Calculated properties

Interstitial O in HfZrO4 (space group Pc) (polar orthorhombic phase, Hf and Zr in alternate (001) planes, charge 0, on the O site with 2 Zr at 2.04 to 2.16 Å and 1 Hf at 2.13 Å, atom: Zr with 8 O at 2.08 to 2.36 Å, 2.2 Å from the defect) was studied in HSE06 ΔSCF on r2SCAN geometries (remark: such values missed their lab check, which had only other elements), where its core-level Zr 3d binding-energy shift (relative to the perfect crystal) equals -0.03 eV.
C on O's site next to a vacancy of O in monoclinic ZrO2 (space group P21/c) (charge -2, on the O site with 4 Zr at 2.15 to 2.27 Å, atom: Zr with 5 O at 2.09 to 2.26 Å and 1 C at 2.14 Å, 2.1 Å from the defect) was studied in HSE06 ΔSCF on r2SCAN geometries (remark: such values missed their lab check, which had only other elements), where its core-level Zr 3d binding-energy shift (relative to the perfect crystal) equals -2.26 eV.